formula & space group & system & functional & remark & result \\
\hline
stannite copper cadmium tin selenide & - & under uniaxial strain of -2% in the [100] direction & r2SCAN & - & strain energy E$_s$ 1.081 meV atom⁻¹; uniaxial normal stress (compression negative) -0.685 GPa \\
beta-BBO (barium borate) & - & +2% strain along [0001], no Poisson relaxation & PBEsol & - & strain energy E$_s$ 0.838 meV atom⁻¹; uniaxial normal stress (compression negative) 0.956 GPa \\
Au$_4$Ti & I4/m & ε$_{biax}$ = +1% in the (001) plane & PBEsol & - & strain energy E$_s$ 1.033 meV atom⁻¹; direction-averaged in-plane stress σ$_{ip}$ (positive for tension) 1.120 GPa \\
Zr3Pd2NiAl3 & P-62m & -0.5% uniaxial strain along [11-20] & SevenNet-0 (machine-learned potential) & doubtful: it relaxed to a cell whose proportions differ from the given one's by over 8% & strain energy E$_s$ 0.028 meV atom⁻¹; uniaxial normal stress (compression negative) -0.112 GPa \\
C$_3$HfTa$_2$V & R3m & ε$_{biax}$ = +1% in the (0001) plane & MACE-MPA-0 (machine-learned potential) & - & strain energy E$_s$ 3.958 meV atom⁻¹; direction-averaged in-plane stress σ$_{ip}$ (positive for tension) 5.167 GPa \\
Lu3ScGe4 & Cm & -1% biaxial strain in the (010) plane & PBEsol & - & strain energy E$_s$ 2.529 meV atom⁻¹; direction-averaged in-plane stress σ$_{ip}$ (positive for tension) -2.056 GPa \\
ordered Sn$_{0.125}$Ge$_{0.125}$Si$_{0.75}$ & I-4 & ε$_{biax}$ = +1.2% in the (100) plane & PBEsol & - & strain energy E$_s$ 2.742 meV atom⁻¹; direction-averaged in-plane stress σ$_{ip}$ (positive for tension) 1.680 GPa \\
Mo$_8$V & I4/mmm & ε$_{biax}$ = +1.6% in the (001) plane & PET-OMat-S (machine-learned potential) & - & strain energy E$_s$ 11.34 meV atom⁻¹; direction-averaged in-plane stress σ$_{ip}$ (positive for tension) 7.151 GPa \\
HfZrIr2Co2In2 & P-4m2 & -2.4% biaxial strain in the (001) plane, other dimensions held & LDA & doubtful & strain energy E$_s$ 23.80 meV atom⁻¹ \\
Al$_5$As$_2$BNP$_3$ & Pm & ε$_{biax}$ = -1% in the (100) plane & PET-MAD-S 1.6 (machine-learned potential) & - & strain energy E$_s$ 2.222 meV atom⁻¹; direction-averaged in-plane stress σ$_{ip}$ (positive for tension) -2.012 GPa \\
B2 cobalt monosilicide & - & ε$_{biax}$ = -1.5% in the (001) plane & MACE-MPA-0 (machine-learned potential) & - & strain energy E$_s$ 1.682 meV atom⁻¹; direction-averaged in-plane stress σ$_{ip}$ (positive for tension) -1.542 GPa \\
AlAu$_2$GaY & P4/nmm & ε$_{biax}$ = -0.8% in the (001) plane & r2SCAN & doubtful & strain energy E$_s$ 1.015 meV atom⁻¹ \\